Computed values

When an In atom (bonded to 6 O at 2.11 to 2.28 Å) in a-InGaZnO4 (cooling rate 270 K/ps) (quenched structure 8, no defects) is calculated with LAK on r2SCAN geometries (remark: such values missed their lab check, which had only other elements; a learned potential made the glass), the ¹¹⁵In quadrupolar coupling constant C_Q is -179 MHz.